Calculated properties

ordered AlP0.5As0.5 (R3m), ε_biax = -2.4% in the (10-10) plane, all other strains zero
functional: GFN1-xTB (tight binding)
energy relative to the unstrained cell: 13.43 meV/atom
mean in-plane stress, positive in tension: -4.425 GPa

UCuP2 (I4/mmm), (001)-plane biaxial strain: +1.5%
functional: HSE06
density of states within about 0.2 eV of the Fermi level: 0.244 states/eV per atom
spin polarisation near the Fermi level: 31.19 %
largest spin moment on one atom: 1.896 μB